gas-phase ion-pair formation e⁻ + GaMe(NH2) → Ga(NH2)⁺ + CH3⁻ + e⁻ by B2GP-PLYP-D3(BJ)//ωB97X-D3(BJ) (remark: not checked against measurements) -> thermochemical threshold at 0 K 9.64 eV
the gas-phase ligand exchange SiHCl3 + AlCl3 → SiCl4 + AlHCl2 by transition-state theory with Eckart tunneling on ωB97M-V//ωB97X-D3(BJ) (remark: not checked against measurements) -> decadic logarithm of the fraction of reactive collisions in the infinite-pressure limit at 100 °C -17.5, decadic logarithm of the fraction of reactive collisions in the infinite-pressure limit at 200 °C -15.0, decadic logarithm of the fraction of reactive collisions in the infinite-pressure limit at 300 °C -13.4, decadic logarithm of the fraction of reactive collisions in the infinite-pressure limit at 400 °C -12.2
Co5B16 (Pmma) by rev-vdW-DF2 -> volume 7.2 Å³ per atom
reaction MoH2Cp2* → MoH2(Cp)* + (Cp)* on Mo(110) precovered with 11.4 H per nm², periodic surface cell of 1.75 square nanometres by RPBE//rev-vdW-DF2 (remark: an adsorbed state may be short-lived; the top lies below the separated reactants or products) -> Ea from the adsorbed reactant -0.01 eV